First-principles data

Calculations on Pd4ZnAl (space group Pmn21) with PET-MAD-S 1.6 (machine-learned potential) yield a lowest optical phonon at the zone centre (negative if imaginary) of 73.68 cm⁻¹.